Calculated properties

[HSE06] Hf2N2Se (space group Immm) (remark: doubtful: two programs disagree under PBEsol): index of refraction n for 193 nm light = 1.872
[r²SCAN] In3B3PSb5 (space group Pmm2, #25) (remark: doubtful): index of refraction n for 193 nm light = 0.713
[r²SCAN] PdIn2F5 (space group P4/mmm, #123), +2% equibiaxial strain in (001): index of refraction n for 193 nm light = 1.105, extinction coefficient k at 193 nm = 1.288
[PBEsol] Ta5AgIn4 (space group P4/mmm), at 16 GPa: index of refraction n for 193 nm light = 2.013
[PBEsol] AuZn2Pb (space group P4/mmm, #123) (remark: doubtful: two programs disagree under PBEsol): index of refraction n for 193 nm light = 0.696
[r²SCAN] Ga3Al3N4As2 (space group P3m1, #156): index of refraction n for 193 nm light = 2.209, extinction coefficient k at 193 nm = 2.055
[r²SCAN] SrPd3Cu2 (space group P6/mmm, #191) (remark: doubtful: two programs disagree under PBEsol): index of refraction n for 193 nm light = 1.017
[PBEsol] CV2 (space group Pbcn), at 10 GPa: index of refraction n for 193 nm light = 1.951, extinction coefficient k at 193 nm = 2.753
[SCAN] AlB3N3P (space group Amm2, #38): index of refraction n for 193 nm light = 2.421, extinction coefficient k at 193 nm = 1.438
[PBEsol] KBa2O6Cl (space group R-3m, #166): index of refraction n for 193 nm light = 2.462, extinction coefficient k at 193 nm = 0.427, isotropically averaged refractive index n(λ → ∞) = 1.980
[r²SCAN] Na2TeF6 (space group P-31m), P-31m order with 33% unlike pairs (remark: doubtful: two programs disagree under PBEsol): index of refraction n for 193 nm light = 1.619
[PBEsol] Mg4IrPtAl2 (space group P-6m2, #187) (remark: doubtful: two programs disagree under PBEsol): index of refraction n for 193 nm light = 1.202
[r²SCAN] AuCuPdSn (space group Ama2, #40) (remark: doubtful: two programs disagree under PBEsol): index of refraction n for 193 nm light = 1.434
[PBEsol] K2TiBr6 (space group I4/m, #87): index of refraction n for 193 nm light = 1.825, extinction coefficient k at 193 nm = 0.369, isotropically averaged refractive index n(λ → ∞) = 2.110
[PBEsol] K2HfHF5 (space group Amm2, #38), at 16 gigapascals (remark: doubtful: two programs disagree under PBEsol): index of refraction n for 193 nm light = 1.864
[r²SCAN] Au3InSb2 (space group Cmcm, #63) (remark: doubtful: two programs disagree under PBEsol): index of refraction n for 193 nm light = 1.013